r²SCAN gives Sr$_3$BiO$_6$ [R-3] a volume of 17 Å³ per atom.
r2SCAN+U predicts that Mn$_2$FeWO$_6$ [P1] has a volume of 11 Å³ per atom.
r²SCAN gives SrIrO4 [C2/c] a volume of 15 Å³ per atom.
r2SCAN+rVV10 predicts that SnCdSCl₂ [Cmcm] has a volume of 25 Å³ per atom.
r²SCAN predicts that YAg$_3$P$_2$S$_8$ [C2/c] has a volume of 22 Å³ per atom.
r2SCAN+rVV10 gives KTl2TaBr8 [P-1] a volume of 34 Å³ per atom.
r2SCAN+U predicts that a random alloy of Ni$_x$Mg$_{1-x}$O (x = 0.625) [Fm-3m] has a volume of 9 Å³ per atom.
r2SCAN+rVV10 predicts that ordered WSe$_{0.5}$S$_{1.5}$ [Pm] has a volume of 19 Å³ per atom.